Calculated properties

Task: estimate the PBE result for MnAs2O6 (P-31m).
Answer: minimum optical phonon frequency ω_min at the Γ point (imaginary modes negative) 143.4 cm-1